DFT results

DFT (r2SCAN) predicts that the Ru<sub>2</sub>Co<sub>5</sub>(10-11) surface [R-3m, no. 166] (film thickness 11.0 Å) has a surface energy of 2.4 J/m².

DFT-PBEsol gives the (100) surface of PbSn4Se5 [C2/m] (6.1 Å film) (remark: doubtful: the cells may differ in a second way, such as a distortion that only some of them made, so their differences needn't come from the stated change) a surface energy of 0.4 J/m².